Calculated properties

With r2SCAN, we obtain for tetragonal LaCo4Ga8 [I4/mmm] an E_f of -0.3 eV per atom.

Calculations on TlYBi2O6 [R3] with r2SCAN yield a nearest-neighbour Tl–O distance of 2.20 Å, a nearest-neighbour Y–O distance of 2.21 Å and a nearest-neighbour Bi–O distance of 2.22 Å.